Computed values

1. isolated neutral He–Al diatomic system, lowest electronic state found, the interaction energy over the bare nuclei's repulsion: scalar-relativistic r2SCAN (remark: not checked against measurements) screening function φ(2 Å) 0.00254, screening function φ(2.2 Å) 0.00171, screening function φ(2.4 Å) 0.00111, screening function φ(2.6 Å) 0.000696, screening function φ(2.8 Å) 0.000429
2. neutral Zr atom interacting with a second neutral Zr atom in vacuum, lowest electronic state found, the interaction energy over the bare nuclei's repulsion: scalar-relativistic r2SCAN (remark: not checked against measurements) screening function φ(0.3 Å) 0.128, screening function φ(0.4 Å) 0.0811, screening function φ(0.45 Å) 0.0653, screening function φ(0.5 Å) 0.0518, screening function φ(0.6 Å) 0.0342, screening function φ(0.7 Å) 0.0239
3. isolated neutral H–Ba diatomic system, lowest electronic state found, the interaction energy over the bare nuclei's repulsion: scalar-relativistic r2SCAN (remark: not checked against measurements) screening function φ(0.25 Å) 0.231, screening function φ(0.3 Å) 0.187, screening function φ(0.35 Å) 0.153, screening function φ(0.4 Å) 0.127, screening function φ(0.45 Å) 0.108, screening function φ(0.5 Å) 0.0925
4. isolated neutral Ne–Ta diatomic system, lowest electronic state found, the interaction energy over the bare nuclei's repulsion: scalar-relativistic r2SCAN (remark: not checked against measurements) screening function φ(0.6 Å) 0.0330, screening function φ(0.7 Å) 0.0217
5. isolated neutral H–In diatomic system, lowest electronic state found, the interaction energy over the bare nuclei's repulsion: scalar-relativistic r2SCAN (remark: not checked against measurements) screening function φ(0.6 Å) 0.0548, screening function φ(0.7 Å) 0.0384, screening function φ(0.8 Å) 0.0272, screening function φ(0.9 Å) 0.0186, screening function φ(1 Å) 0.0121, screening function φ(1.1 Å) 0.00694
6. isolated neutral N–Zr diatomic system, lowest electronic state found, the interaction energy over the bare nuclei's repulsion: scalar-relativistic r2SCAN (remark: not checked against measurements) screening function φ(0.45 Å) 0.0896, screening function φ(0.5 Å) 0.0740, screening function φ(0.6 Å) 0.0514, screening function φ(0.7 Å) 0.0349
7. isolated neutral Kr–Zr diatomic system, lowest electronic state found, the interaction energy over the bare nuclei's repulsion: scalar-relativistic r2SCAN (remark: not checked against measurements; r2SCAN's free Zr atom has a configuration that isn't the lowest in CCSD(T)) screening function φ(1 Å) 0.00946, screening function φ(1.1 Å) 0.00706, screening function φ(1.2 Å) 0.00529, screening function φ(1.3 Å) 0.00391, screening function φ(1.4 Å) 0.00290, screening function φ(1.5 Å) 0.00215
8. isolated neutral H–Hf diatomic system, lowest electronic state found, the interaction energy over the bare nuclei's repulsion: scalar-relativistic r2SCAN (remark: not checked against measurements) screening function φ(0.3 Å) 0.141, screening function φ(0.35 Å) 0.113, screening function φ(0.4 Å) 0.0912
9. isolated neutral P–Hg diatomic system, lowest electronic state found, the interaction energy over the bare nuclei's repulsion: scalar-relativistic r2SCAN (remark: not checked against measurements) screening function φ(0.25 Å) 0.160, screening function φ(0.3 Å) 0.123, screening function φ(0.35 Å) 0.0970, screening function φ(0.4 Å) 0.0772, screening function φ(0.45 Å) 0.0617, screening function φ(0.5 Å) 0.0498
10. isolated neutral S–Ge diatomic system, lowest electronic state found, the interaction energy over the bare nuclei's repulsion: scalar-relativistic r2SCAN (remark: not checked against measurements) screening function φ(0.2 Å) 0.262, screening function φ(0.25 Å) 0.203, screening function φ(0.3 Å) 0.157, screening function φ(0.35 Å) 0.124, screening function φ(0.4 Å) 0.100, screening function φ(0.45 Å) 0.0824
11. isolated neutral Kr–Pt diatomic system, lowest electronic state found, the interaction energy over the bare nuclei's repulsion: scalar-relativistic r2SCAN (remark: not checked against measurements) screening function φ(0.8 Å) 0.0120, screening function φ(0.9 Å) 0.00828, screening function φ(1 Å) 0.00568
12. isolated neutral P–Y diatomic system, lowest electronic state found, the interaction energy over the bare nuclei's repulsion: scalar-relativistic r2SCAN (remark: not checked against measurements) screening function φ(0.2 Å) 0.256, screening function φ(0.25 Å) 0.196, screening function φ(0.3 Å) 0.154, screening function φ(0.35 Å) 0.124, screening function φ(0.4 Å) 0.102, screening function φ(0.45 Å) 0.0843